1. a single Pb adatom on Si(111), with one F on each top Si atom: DFT (PBEsol) (remark: the same calculation in r2SCAN+rVV10 missed its lab check on barriers; the adatom is metastable, as it's lower once it enters or rearranges the surface; it may sink or react before it hops; an idealized termination) lowest hopping diffusion barrier 0.154 eV